Computed values

Q: What does HISS give for interstitial rhodium in alpha-aluminium oxide (total spin moment of 0 μB in the +3 charge state and 1 μB in the +2 charge state, with a metastable structure in the +2 charge state)?
A: The total mass-weighted distortion ΔQ (+3/+2) is 1.50 amu^½ Å and the maximum displacement of any atom between the q = +3 and q = +2 geometries is 0.19 Å.

Task: estimate the PBE0-D3(BJ)//ωB97X-D3(BJ) result for the gas-phase dissociative electron attachment e⁻ + Ta(NtBu)(OH)2 → Ta(OH)2 + NtBu⁻ (remark: not checked against measurements; a ground state's spin is unsure).
Answer: thermochemical onset at 0 K 5.53 eV

Task: estimate the r2SCAN result for a Ga atom (neighbours O at 1.84, 1.90, 1.91 and 2.00 Å; nearest metal Ga at 2.88 Å; 2.26 Å from the defect) at an O vacancy (charge +2; the missing O was bonded to 3 Ga; nearest metals Ga at 2.3 Å, Ga at 2.4 Å, Ga at 2.7 Å, Ga at 3.0 Å and Ga at 3.3 Å) in non-crystalline Ga2O3 (remark: such values missed their lab check; a learned potential made the glass).
Answer: NQCC C_Q for Ga-71 52.0 MHz and quadrupole asymmetry parameter η 0.37

Task: estimate the LAK on r2SCAN geometries result for a Ga atom (with a share of the trapped electrons; neighbours O at 1.86, 1.87 and 1.90 Å; nearest metal Ga at 2.42 Å; 2.09 Å from the defect) at an O vacancy (charge 0; the missing O was bonded to 4 Ga; nearest metals Ga at 1.8 Å, Ga at 2.1 Å, Ga at 2.3 Å, Ga at 2.3 Å and Ga at 3.2 Å) in amorphous indium-gallium oxide (1:2 In:Ga) (remark: such values missed their lab check; a learned potential made the glass).
Answer: NQCC C_Q for Ga-71 10.2 MHz and quadrupole asymmetry parameter η 0.14